DFT results

DFT (r2SCAN) run on Mg-Rh-Pt compound Mg2RhPt (#225), (111)-oriented surface, a half-occupied layer of Pt termination above Mg finished: vertical relaxation of surface platinum (negative towards the centre of the slab) = -0.34 Å
DFT (r2SCAN) run on delafossite CuScO2 (R-3m), (01-15) surface, ending in half a plane of ScO2 over Cu finished: vertical relaxation of surface scandium (negative towards the centre of the slab) = -0.21 Å
DFT (r2SCAN) run on manganese silicide MnSi2 (#123), (100)-oriented surface, a half-occupied layer of Si termination above Mn finished: vertical relaxation of surface silicon (negative towards the centre of the slab) = -0.17 Å
DFT (r2SCAN) run on Ca8In3 (P-1), (010) surface, ending in half a plane of Ca2In over Ca finished: vertical relaxation of surface indium (negative towards the centre of the slab) = -0.26 Å
r2SCAN+rVV10 run on neodymium bismuth nitride Nd2BiN (#129), (100)-oriented surface, Nd2BiN termination above Nd2BiN finished: vertical relaxation of surface bismuth (negative towards the centre of the slab) = 0.05 Å, vertical relaxation of surface nitrogen (negative towards the centre of the slab) = -0.11 Å
r2SCAN+rVV10 run on barium zinc arsenide Ba2ZnAs2 (#72), (110)-oriented surface, Ba termination above As finished: vertical relaxation of surface barium (negative towards the centre of the slab) = -0.21 Å
DFT (r2SCAN) run on Tl3V5O14 (P31m), (10-10) surface, ending in O over Tl finished: vertical relaxation of surface oxygen (negative towards the centre of the slab) = -0.05 Å
DFT (r2SCAN) run on CuAu-type In0.5Ga0.5P, (001)-oriented surface, a half-occupied layer of Ga termination above P finished: vertical relaxation of surface gallium (negative towards the centre of the slab) = -1.10 Å
DFT (r2SCAN) run on scandium rhodium zinc boride Sc2Rh5ZnB2 (#127), (110)-oriented surface, a half-occupied layer of Zn termination above ScRh2 finished: vertical relaxation of surface zinc (negative towards the centre of the slab) = -0.13 Å
DFT (r2SCAN) run on HfZr3O8 (P-1), (10-2) surface, ending in 4 O over 2 O finished: vertical relaxation of surface oxygen (negative towards the centre of the slab) = -0.09 Å
r2SCAN+rVV10 run on Ba3SiO (Pnma), (100) surface, ending in 2 Ba over Si (remark: The ionisation energy lies outside the usual range, so it may be wrong) finished: vertical relaxation of surface barium (negative towards the centre of the slab) = -0.27 Å
r2SCAN+U run on strontium manganese fluoride SrMnF4 (#88), (001)-oriented surface, 2 F termination above SrMn finished: vertical relaxation of surface fluorine (negative towards the centre of the slab) = -0.12 Å
DFT (r2SCAN) run on calcium boride CaB4 (#127), (100)-oriented surface, Ca termination above B finished: vertical relaxation of surface calcium (negative towards the centre of the slab) = 0.09 Å
DFT (r2SCAN) run on Sm-Pd-Al compound SmPdAl (#62), (100)-oriented surface, Sm termination above Al finished: vertical relaxation of surface samarium (negative towards the centre of the slab) = -0.15 Å
DFT (r2SCAN) run on La2Al2Ge (Cmcm), (001) surface, ending in La2Al2Ge over La2Al2Ge finished: vertical relaxation of surface lanthanum (negative towards the centre of the slab) = -0.03 Å, vertical relaxation of surface germanium (negative towards the centre of the slab) = -0.29 Å
r2SCAN+rVV10 run on Rb2TeSe2 (#36), (110)-oriented surface, Rb termination above Se and Te finished: vertical relaxation of surface rubidium (negative towards the centre of the slab) = -0.04 Å